Calculated properties

## PdFe (R-3m)
PET-OMat-S (machine-learned potential) results
lowest optical phonon at the zone centre (negative if imaginary): 109.3 cm⁻¹